{"compound": "Cd7S5Se2", "space_group": "R3m", "system": "+2% strain applied along the [1-100] axis", "method": "PET-MAD-S 1.6+D3(BJ) (machine-learned potential)", "energy relative to the unstrained cell [meV/atom]": 1.330, "uniaxial stress, positive in tension [GPa]": 0.870}
{"compound": "As3GaIn3Sb", "space_group": "Amm2", "method": "MACE-MPA-0 (machine-learned potential)", "elastic Debye temperature [K]": 209.4}
{"compound": "NiCuAl3", "space_group": "P3m1", "system": "at 5 GPa", "method": "DFT (PBE)", "density of states within about 0.2 eV of the Fermi level [states/eV per atom]": 0.194}
{"compound": "C6NbTa4Ti", "space_group": "P3m1", "method": "DFT (PBE)", "density of states within about 0.4 eV of the Fermi level [states/eV per atom]": 0.313}
{"compound": "TiBr2 (titanium dibromide)", "system": "ultrathin sheet", "method": "DFT (PBEsol)", "remark": "doubtful: the gap is so narrow that the bands may be inverted", "mean electron mass [m_e]": 0.89}
{"compound": "Zn2Sc2AlGaO8", "space_group": "Pm", "method": "MACE-MPA-0 (machine-learned potential)", "lowest optical phonon at the zone centre (negative if imaginary) [cm⁻¹]": 97.49}
{"compound": "Al2C3Zr5", "space_group": "R-3m", "method": "PET-MAD-S 1.6 (machine-learned potential)", "remark": "without LO-TO splitting", "top optical phonon [cm-1]": 610}
{"compound": "Cd2NbO6Y", "space_group": "Fm-3m", "method": "DFT (PBEsol)", "volume [Å³/atom]": 13.9}
{"compound": "L12 Cu3Pt", "method": "DFT (PBEsol)", "bulk modulus [GPa]": 197}
{"compound": "MnOTeZn", "space_group": "P3m1", "method": "DFT (r2SCAN)", "computed band gap [eV]": 0.00}
{"compound": "AlZr2NbO8", "space_group": "I-4", "system": "-1% uniaxial strain along [001]", "method": "DFT (r2SCAN)", "mean electron mass [m_e]": 1.41}
{"compound": "SiO2 (silica)", "space_group": "I4_1/amd", "method": "DFT (PBEsol)", "energy of formation [eV/atom]": -2.66, "experiment": "SiO2 (phase not stated): formation enthalpy = -911 kJ/mol, or -3.15 eV/atom"}
{"compound": "PdPtSe4", "space_group": "P2_1/c", "method": "HSE06@PBE", "computed band gap [eV]": 0.76}
{"compound": "Ti2Ru4PtAl3", "space_group": "R3m", "system": "-3% uniaxial strain along [0001]", "method": "DFT (r2SCAN)", "volume [Å³/atom]": 13.7}
{"compound": "AlAs3Ga2", "space_group": "P3m1", "method": "DFT (PBE)", "volume [Å³/atom]": 23.8}
{"compound": "Al2CuIr", "space_group": "P4/mmm", "system": "biaxial ε∥ = -2%, (100) plane", "method": "DFT (r2SCAN)", "density of states within about 0.2 eV of the Fermi level [states/eV per atom]": 0.288}
{"compound": "In3AlO6", "space_group": "R3", "system": "-0.8% biaxial strain in the (0001) plane", "method": "DFT (PBEsol)", "mean electron mass [m_e]": 0.21}
{"compound": "GaRu2", "space_group": "P6_3/mmc", "method": "DFT (PBEsol)", "volume [Å³/atom]": 13.8}
{"compound": "MoRe2Se4", "space_group": "P1", "method": "HSE06@PBE", "computed band gap [eV]": 1.67}
{"compound": "AlFePdRh", "space_group": "Pmmm", "method": "DFT (r2SCAN)", "remark": "not the ground state", "density of states within about 0.2 eV of the Fermi level [states/eV per atom]": 0.594, "mean Fermi velocity [10⁵ m/s]": 3.811, "spin polarisation near the Fermi level [%]": -45.52, "largest spin moment on one atom [μB]": 3.202}
{"compound": "Si4TiW2Zr", "space_group": "Pmm2", "system": "biaxial ε∥ = +0.5%, (100) plane", "method": "DFT (r2SCAN)", "density of states within about 0.2 eV of the Fermi level [states/eV per atom]": 0.385}
{"compound": "GaInSc2Se6", "space_group": "P-3m1", "method": "DFT (r2SCAN)", "lowest optical phonon at the zone centre (negative if imaginary) [cm⁻¹]": -47.67}
{"compound": "Si4C3Ge", "space_group": "Amm2", "system": "+0.8% uniaxial strain along [010]", "method": "optB88-vdW", "density of states within about 0.2 eV of the Fermi level [states/eV per atom]": 0.102}
{"compound": "Li3Zn2Bi2", "space_group": "C2/m", "method": "PET-MAD-S 1.6 (machine-learned potential)", "volume [Å³/atom]": 20.3}